First-principles data

With r2SCAN linear response, we obtain for rhombohedral GdCuO₂ (R3̄m) a Weiss constant θ from linear-response Jij of -25 K.